Calculations on the band of the bend of OH bonded to Si (mixed with the rock of CH3 bonded to N; the higher in wavenumber of 2 such; one mode per cell) at the reacting site after the step Hf-O-H* + SiH(NMe2)3 → Hf-O-SiH(NMe2)2* + HNMe2 (earlier: HfCl4 binds at O-H and loses Cl as HCl, then H2O replaces the grafted group's Cl with OH, releasing HCl (three times)) on (101)-oriented alpha-cristobalite SiO2 with 4.9 Q3 Si-OH surface sites per nm² (A_cell = 1.6 nm²) with r2SCAN+rVV10 (remark: the product may have lower forms) yield a proportion of the band due to the named motion of 53 %.